Task: estimate the HSE06 result for phosphorus substituting for nitrogen adjacent to iron substituting for gallium in hexagonal GaN (charge 0, spin 5/2, about C3v symmetry, nucleus: Ga with 4 N at 1.94 to 1.96 Å, 4.8 Å from the atom with the most spin).
Answer: nuclear quadrupole coupling constant (NQCC) of gallium-69 5.05 MHz, EFG asymmetry (V<sub>xx</sub> − V<sub>yy</sub>)/V<sub>zz</sub> 0.00, atomic spin population (Voronoi partitioning) 0.003 electrons, integrated s spin density inside the atomic PAW sphere 0.001 electrons and integrated p spin density inside the atomic PAW sphere 0.002 electrons